Computed values

VB2(10-11) [P6/mmm]/YTaO4(010) [P2/c] stack / r2SCAN+rVV10 (remark: this method failed a lab check: work of separation) / work per unit area to separate the interface into two free surfaces: 0.784 J m⁻²
Ti2CN (R-3m, rhombohedral) / DFT-r2SCAN / ΔHf: -1.50 eV atom⁻¹
InSe(0001) [P63/mmc]/CaIn2P2(0001) [P63/mmc] stack / r2SCAN+rVV10 / minimum atom–atom distance between film and substrate: 3.23 Å / interface dipole potential: 0.205 eV
MnF2(101) [P42/mnm]/NiF2(100) [P42/mnm] / r2SCAN+rVV10 with HSE06 band edges / ΔEv (MnF2 relative to NiF2): 1.20 eV / ΔEc (MnF2 relative to NiF2): 0.0314 eV
ZnSnF6(01-12) [R-3]/AlN(11-20) [P63mc] / r2SCAN+rVV10 with HSE06 band edges / ΔEv (ZnSnF6 relative to AlN): -2.09 eV / ΔEc (ZnSnF6 relative to AlN): -1.40 eV
Fm-3m Cu(111) on Fm-3m ScN(100), fit 2 / r2SCAN+rVV10 / minimum atom–atom distance between film and substrate: 2.07 Å / interface dipole potential: 1.57 eV
F-43m CdTe(110) on Fm-3m Na2O(111), fit 3 / r2SCAN+rVV10 with HSE06 band edges / ΔEv (CdTe relative to Na2O): -0.571 eV / ΔEc (CdTe relative to Na2O): -2.87 eV
R-3m RbErO2(10-14) on P41212 SiO2(100) / r2SCAN+rVV10 with HSE06 band edges (remark: 4f levels left out) / ΔEv (RbErO2 relative to SiO2): 3.28 eV / ΔEc (RbErO2 relative to SiO2): 0.815 eV
Al(111) [Fm-3m]/MgTe(11-20) [P63mc] stack / r2SCAN+rVV10 with HSE06 band edges (remark: this method failed a lab check: a barrier's change between two metals on one substrate) / barrier height ΦBn: 1.47 eV / barrier height ΦBp: 1.64 eV
HfS2(0001) [P-3m1]/KDyS2(10-14) [R-3m] / r2SCAN+rVV10 with HSE06 band edges (remark: 4f levels left out) / ΔEv (HfS2 relative to KDyS2): -1.15 eV / ΔEc (HfS2 relative to KDyS2): -2.47 eV
Mg(0001) [P63/mmc]/LaS(100) [Fm-3m] stack / r2SCAN+rVV10 / work per unit area to separate the interface into two free surfaces: 0.879 J m⁻² / minimum atom–atom distance between film and substrate: 2.81 Å / ΔΦ (Mg relative to LaS): 1.83 eV
ScAlN2(010) [Pmc21] [wurtzite (10-10)]/AgYTe2(100) [P-421m], lattice match 3 / r2SCAN+rVV10 with HSE06 band edges / ΔEv (ScAlN2 relative to AgYTe2): -1.36 eV / ΔEc (ScAlN2 relative to AgYTe2): 1.41 eV
LaZn(100) [Pm-3m]/FeNi3(100) [Pm-3m] stack / r2SCAN+rVV10 / work per unit area to separate the interface into two free surfaces: 3.83 J m⁻² / minimum atom–atom distance between film and substrate: 2.31 Å / ΔΦ (LaZn relative to FeNi3): -0.757 eV
Mo3Si/ZnTe(110) Schottky junction / r2SCAN with HSE06 band edges (remark: this method failed a lab check: a barrier's change between two contacts on one III–V crystal; this method failed a lab check: a barrier's change between two nitrides or other such compounds on Si or Ge) / barrier height ΦBn: 0.984 eV / barrier height ΦBp: 0.975 eV
NdS(100) [Fm-3m]/BaSe(100) [Fm-3m] stack / r2SCAN+rVV10 / minimum atom–atom distance between film and substrate: 3.17 Å / interface dipole potential: 0.0875 eV
Fm-3m TiN(100) on Fm-3m CdF2(110), fit 2 / r2SCAN+rVV10 with HSE06 band edges (remark: this method failed a lab check: a barrier's change between two metals on one substrate) / barrier height ΦBn: 0.0308 eV / barrier height ΦBp: 5.19 eV
SiO2(100) (rutile structure)–Sb(0001) interface / r2SCAN+rVV10 (remark: this method failed a lab check: a work of adhesion's change between two substrates) / reversible work per unit area to separate the interface into two free surfaces: 0.210 J m⁻² / metal–substrate work of adhesion Wa (not exceeding 2σ_metal): 0.211 J m⁻² / wetting angle: 107 °
Mg2B (P-3m1) / DFT-r2SCAN / ΔHf: -0.07 eV atom⁻¹
CaF2(110) [Fm-3m]/HgCdTe2(100) [P-4m2] [zincblende (110)] stack, lattice match 3 / r2SCAN+rVV10 / work per unit area to separate the interface into two free surfaces: 0.245 J m⁻² / minimum atom–atom distance between film and substrate: 2.18 Å / interface dipole potential: -1.62 eV
PtSTe/PdS2 bilayer / r2SCAN+rVV10 / interlayer binding energy: 15.9 meV Å⁻² / interlayer spacing: 3.46 Å / interface dipole energy: -0.0506 eV
SiB3(010) [Imma]/Ba2CaWO6(112) [I4/m] stack / r2SCAN+rVV10 / work per unit area to separate the interface into two free surfaces: 2.15 J m⁻² / minimum atom–atom distance between film and substrate: 1.67 Å / interface dipole potential: 1.66 eV
Cu(111) [Fm-3m]/MnO(100) [Fm-3m] stack / r2SCAN+rVV10 / minimum atom–atom distance between film and substrate: 2.33 Å / interface dipole potential: 1.45 eV
PtGa2/InP(110) Schottky junction / DFT-r2SCAN / interface energy E_int: 0.733 J m⁻²
P-3m1 Sb2Te(0001) on Im-3m W(110) / r2SCAN+rVV10 / work per unit area to separate the interface into two free surfaces: 1.87 J m⁻² / minimum atom–atom distance between film and substrate: 2.64 Å / ΔΦ (Sb2Te relative to W): -0.393 eV